Ge–O bond cleavage in Ge(OH)3-OGe(OH)3 (a cluster model of GeO2) by HF in aqueous solution (1 further explicit water, etchant at 1 mol/L, associative path) was studied in r2SCAN-D4/SMD//B3LYP-D4 (remark: this method missed its lab check), where its Gibbs energy of the reactant complex relative to the separated reactants (25 °C) equals 4.8 kJ/mol, its Gibbs energy of the first transition state relative to the separated reactants (Ge-F forms and H transfer, 25 °C) equals 24.7 kJ/mol, its Gibbs energy of the first intermediate relative to the separated reactants (adduct, 25 °C) equals 11.8 kJ/mol, its Gibbs energy of the second intermediate relative to the separated reactants (adduct, 25 °C) equals -0.6 kJ/mol, its Gibbs energy of the third transition state relative to the separated reactants (2 H transfers, 25 °C) equals 20.1 kJ/mol and its Gibbs energy of the third intermediate relative to the separated reactants (adduct, 25 °C) equals 4.3 kJ/mol.

Within r2SCAN+rVV10, the reaction C2H5* → C2H5(g) (desorption of a radical) at a surface In atom on otherwise adsorbate-free InSb(110) surface (a neighbouring Sb bears nothing, 1.80 nm² cell) is found to have a length of the In-C bond before it breaks of 2.19 Å.

A surface Hf atom (bonded to 7 O, and to N of the adsorbate; 1.8 Å below the adsorbate-free surface's top heavy atom) beside intact adsorbed NH on hydroxylated m-HfO2(-111) with terminal and bridging OH coverages of 2.3 and 2.3 nm⁻² (coverage 0.76 per nm²) was studied in r2SCAN+rVV10, where its shortest bond length Hf-O equals 2.06 Å, its longest bond length Hf-O equals 2.48 Å and its bond length Hf-N (to the adsorbate) equals 2.31 Å.

The reaction Si-N + HBr → Si-Br + H-N of one molecule with one Si-N bond in a-Hf2Si2O5N2 (at one 1.78 Å bond picked for a low product and as typical, with the attacked Si bonded to 3 O and 1 N, and the leaving N to 3 Si at angles of 116° and 120° to the bond) was studied in rev-vdW-DF2 on r2SCAN+rVV10 geometries (remark: not checked against measurements; a learned potential made the glass; other bonds change too; the search is unsure in glasses with a metal), where its energy of the molecule beside the bond before it reacts (relative to the free gas and the empty glass) equals 2.50 eV.

Within LC-ωPBE-D3(BJ)/SMD//B3LYP-D4 with no outer waters and a literature proton hydration energy, [TiF(OH)(H2O)4]²⁺(aq) + e⁻ ⇌ [TiF(OH)(H2O)4]⁺(aq) (remark: the same calculation in ωB97M-V/SMD missed its lab check; the method's mean absolute error on like measurements is 0.44 V) is found to have a standard reduction potential vs SHE of 0.60 V.

Within HSE, a regular Si-Si bond with added 2 F near the interface of SiO2 on relaxed Si0.25Ge0.75(001) (0.7 Å into the Si0.25Ge0.75 from interface 2) (remark: one site in one model; one charge is only metastable; this method missed its lab check) is found to have a transition level above valence band of Si0.25Ge0.75 (+2/0) of -0.79 eV.

Palladium replacing tantalum in ferroelectric LiTaO3 was studied in r²SCAN (remark: the spin is unsure), where its unpaired electrons (charge -4) equals 1, its unpaired electrons (charge -5) equals 0.0, its local moment on the Pd atom (charge +2, in its PAW sphere) equals 0.28 μB, its local moment on the Pd atom (charge +1, in its PAW sphere) equals 0.33 μB, its local moment on the Pd atom (charge -2, in its PAW sphere) equals 0.62 μB and its local moment on the Pd atom (charge -3, in its PAW sphere) equals 1.33 μB.

SiH2Cl2* dissociation to SiH2Cl* + Cl* on the Ru/Si termination of CsCl-type RuSi(110), Cl-precovered at 7.2 nm⁻² (0.97 nm² cell) was studied in r2SCAN+rVV10//rev-vdW-DF2 (remark: the same calculation in rev-vdW-DF2 missed its lab check on clean surfaces' barriers; the saddle has no imaginary mode on a rigid slab; the surface itself rearranges; the layer rearranges into a higher form than its reference, and a lower one may exist; the saddle is mainly another motion than the bond's breaking), where its reverse activation barrier from the separately adsorbed products equals 0.75 eV, its energy of the transition state relative to the gas-phase reactant equals 0.28 eV and its energy of the transition state less that on the clean surface, both relative to the gas equals 1.15 eV.

Within RPBE//rev-vdW-DF2, the reaction HCOOH* → HCOO* + H* on Ru(0001) precovered with 5.9 CH3 per nm² (1.02 nm² cell) is found to have an activation barrier from the adsorbed reactant of 0.22 eV, a reverse activation barrier from the separately adsorbed products of 1.34 eV and an energy of the transition state less that on the clean surface, both relative to the gas of 0.05 eV.

Within r2SCAN+rVV10, the reaction In-O + H2S → In-SH + H-O of one molecule with one In-O bond in a-InGaZnO4 (at one 2.19 Å bond picked as typical, with the attacked In bonded to 6 O, and the leaving O to 4 In at angles of 108°, 112° and 139° to the bond) (remark: this method missed its lab check on reaction energies; a learned potential made the glass; other bonds change too; the search is unsure in glasses with a metal; the attacked bond doesn't fully break) is found to have a reaction energy (from the free gas and the empty glass, negative if favourable) of 2.11 eV.

Within HSE06-D3(BJ) on r2SCAN+rVV10 geometries, a heterobilayer with HfSe2 on top of polar CuBiP2Se6 (√3×√3 on 1×1 cells, rotated by 30°, the polar layer strained to fit, the polar layer's dipole away from HfSe2, which lies on its side without the Cu) (remark: not checked against measurements) is found to have an electrostatic potential step (vacuum above minus below) of -0.340 V.

the reaction ScCp2* → Sc(cyclo[CCHCHCHCH])(Cp)* + H* on Sc/Si-terminated ScSi(010) (axes c < a < b) was studied in rev-vdW-DF2 (remark: this method puts whole depositions too far uphill), where its reaction energy (each species adsorbed separately) equals -0.30 eV.